DFT results

Formula	System	Method	Remark	Defect formation energy in charge state +3 [eV]	Defect formation energy in charge state +2 [eV]	Defect formation energy in charge state +1 [eV]	Defect formation energy in charge state 0 [eV]	Defect formation energy in charge state -1 [eV]
N vacancy near the interface of pseudomorphic Al0.5Ga0.5N on GaN(0001)	1.6 Å into the GaN from interface 1, the Ga face, (0001), of GaN against Al0.5Ga0.5N, at a site bonded to 4 Ga, Fermi level at the VBM of GaN, against N2 molecules	DFT-r2SCAN	one site in one model; not checked against measurements	2.07	1.96	1.83	4.27	6.87